Simulation summary

Crystal  System  Functional  Remark  Uncorrected E_add(H) relative to the stoichiometric interface and H2 at 0 K [eV per H added]
zero-bias junction of FE Hf0.5Zr0.5O2(001) (Pca2_1) with Ti-terminated TiN(111) on both sides  monodomain ordered-alloy film 8 cation layers thick, rock-salt TiN strained into registry with it, atomically sharp interfaces, cubic fluorite taken as zero polarization, H added to the top interface at 1/2 per outermost cation, P_down state (away from the top electrode)  RPBE on r2SCAN+rVV10 geometries  not checked against measurements; the film became distorted at an interface; the reference film became distorted at an interface; includes any change in the interface's reconstruction  -0.36